DFT results

Calculations on trigonal Ti₄AlGaO₂ in P3̄m1 ((2,2) superlattice) with BEEF-vdW yield a volume of 13.1 Å³ per atom.

With TPSS, we obtain for cubic Ga₂RuIr in Fm3̄m a density of states within about 0.4 eV of the Fermi level of 0.374 states/eV per atom.

Calculations on monoclinic TiRh₂ in C2/m with HSE yield a calculated band gap of 0.00 eV.

Calculations on cubic W₆SnPb in Pm3̄ ((1,1) superlattice) with HSE yield a density of states within about 0.4 eV of the Fermi level of 0.409 states/eV per atom.

Calculations on hexagonal CoPtNi in P6̄m2 with r²SCAN yield a calculated band gap of 0.00 eV.

With LDA, we obtain for KSbSTe in P21/m (remark: doubtful: it includes the strain energy of another functional's geometry) a formation energy of -0.65 eV per atom.

Calculations on tetragonal Mn₂Mo₂Fe in P4/m ((1,1) superlattice) with SevenNet-l3i5 (machine-learned potential) yield a shear modulus (Hill average) of 104.8 GPa, a Young's modulus (Hill average) of 271.4 GPa, a Poisson's ratio (Hill average) of 0.295, a longitudinal speed of sound in a polycrystal of 6.211 km/s, a transverse speed of sound in a polycrystal of 3.351 km/s and an elastic Debye temperature of 477.0 K.

Calculations on Zn2GaMg in C2/m with GGA-PBEsol yield a formation energy of -0.02 eV per atom.

With r²SCAN, we obtain for NbWGa in I4mm a density of 11.77 g/cm³, a mean distance to the nearest neighbour of 2.764 Å, a lattice constant a of 3.373 Å, a lattice constant c of 8.593 Å and a mean distance from W to its 10 nearest neighbours of 2.792 Å.

With GGA-PBEsol, we obtain for tetragonal MnCu₄ZnIn₂ in P4/mmm a net magnetic moment of 0.43 μB per atom.

Calculations on rhombohedral SrNiAu₂ in R3m with GGA-PBEsol yield a volume of 21.8 Å³ per atom.

With MACE-MPA-0 (machine-learned potential), we obtain for tetragonal SrMgCoGa₂ in P4/mmm a shear modulus (Hill average) of 32.64 GPa, a Young's modulus (Hill average) of 81.72 GPa, an elastic constant C11 of 159.4 GPa, an elastic constant C12 of 9.58 GPa, an elastic constant C13 of 8.73 GPa and an elastic constant C33 of 124.6 GPa.